In2Cu2Rh4BC (space group I4/mmm); r²SCAN+SOC; calculated band gap 0.00 eV
yttrium tungsten oxide (Y6WO12) (space group R-3), ε_[0001] = +2%, uniaxial; PBEsol; calculated band gap 3.05 eV
vanadium chromium carbide (V3CrC4) (space group P4/mmm); HSE06; calculated band gap 0.00 eV
lithium strontium gold oxide (LiSr2AuO4) (space group P4/mmm), +2% (001) biaxial strain, out-of-plane dimension fixed; HSEsol; calculated band gap 2.88 eV
intermetallic In4Cd3 (space group R-3m), pressurized to 4.5 GPa; PBEsol; calculated band gap 0.00 eV
Ir5Co (space group Cmmm); MS-PBEl; calculated band gap 0.00 eV
intermetallic CaPdAgSn2 (space group I-4m2); PBEsol; calculated band gap 0.00 eV
intermetallic RuAl4Ni5 (space group P3m1); HISS; calculated band gap 0.00 eV
Ba2Si3O8 (space group P2_1), -0.75% (001) biaxial strain; GW (G₀W₀@PBEsol); calculated band gap 6.74 eV
intermetallic La3RuSn (space group Fmmm), same cell size and shape as La3RuGa; r2SCAN; calculated band gap 0.00 eV
intermetallic Sc5Rh4Cu (space group P4/mmm), shear strain of +1.5% between the [100] and [001] directions; PBEsol; calculated band gap 0.00 eV
bismuth lead oxide (Bi2PbO5) (space group Cmc2_1), same cell size and shape as Bi2GeO5; HSE06; calculated band gap 1.51 eV
francium nickel hydride (Fr2NiH4) (space group I4/mmm), pressurized to 1.5 GPa; PBEsol; calculated band gap 0.97 eV
LiSr2O2I (space group R-3m); HSE06; calculated band gap 3.37 eV
Al5InP2As4 (space group P3m1); HSE06; calculated band gap 1.36 eV
ordered Cd0.75Hg0.25Te (space group Amm2); r²SCANh; calculated band gap 1.07 eV [measured: Cd0.75Hg0.25Te (alloy, F-43m): optical gap 1.03 eV (film, electrodeposited, annealed at 300 C, optical absorption)]